Computed values

At the DFT-PBE level, scandium aluminate in C2/m, monoclinic (-0.75% biaxial strain in the (001) plane) shows an energy difference ΔE with respect to the unstrained lattice of 1.250 meV/atom and a mean in-plane stress σ_∥ (positive = tensile) of -2.451 GPa.
At the DFT (LDA) level, ordered HgSe0.4Te0.6 in I-4m2, tetragonal shows a cell volume per atom of 31.6 Å^3/atom.
At the RPBE level, cubic zirconium dioxide (at 1.5 GPa) shows a m_e* of 0.80 m_0.
According to CHGNet 0.3.0 (machine-learned potential), AgInO3 in R3m, rhombohedral has a lowest zone-centre optic mode frequency (negative when imaginary) of 105.2 cm^-1.
According to r²SCAN+rVV10, an ultrathin sheet of MnOBr has a vacuum work function of 6.20 eV.
At the DFT (LDA) level, tetra-auricupride (AuCu) shows a DOS near E_F (about ±0.2 eV) of 0.316 states/eV per atom, an unscreened plasma energy averaged over polarisation directions of 8.166 eV, an in-plane Drude plasma frequency of 8.206 eV, a bare c-axis plasma frequency ω_p,c of 8.087 eV, a (ρλ)_avg over directions of 8.399 10⁻¹⁶ Ω m² and a ρλ figure of merit for basal-plane transport of 8.037 10⁻¹⁶ Ω m².
According to DFT-PBE, NiCu2Ru in P4/mmm, tetragonal (remark: doubtful) has a Fermi-surface average of v_F of 2.149 10⁵ m/s.
According to DFT-r2SCAN, zinc-blende cadmium telluride (+2.4% uniaxial strain along [111]) has an energy difference ΔE with respect to the unstrained lattice of 3.061 meV/atom and a uniaxial stress (+ tensile, − compressive) of 1.257 GPa.
At the revPBE level, iron platinum in R-3m, rhombohedral (remark: doubtful: it includes the strain energy of another functional's geometry) shows an energy per atom referenced to the CsCl-type structure of -51.69 meV/atom.
According to DFT-PBEsol, Co3Cu4 in R-3m, rhombohedral (+1% biaxial strain in the (0001) plane) has a unit-cell parameter a of 2.492 Å, a cell parameter along the c axis of 43.27 Å, a mass density of 9.227 g cm⁻³, a nearest-neighbor distance averaged over all atoms of 2.492 Å, a shortest Co–neighbor distance in the first coordination shell of 2.492 Å and a maximum distance from Co to its first-shell neighbors of 2.511 Å.
According to DFT-r2SCAN, MgAg2 in Immm, orthorhombic (-2.25% uniaxial strain along [001]) (remark: without LO-TO splitting) has a highest phonon wavenumber at q = 0 (without LO–TO splitting) of 227 cm^-1.
According to DFT-r2SCAN, CuRuRhNiAl4 in Pmm2, orthorhombic (+2.25% shear strain between [100] and [010]) has a nearest-neighbor distance averaged over all atoms of 2.518 Å, a shortest Cu–neighbor distance in the first coordination shell of 2.526 Å and a maximum distance from Cu to its first-shell neighbors of 2.991 Å.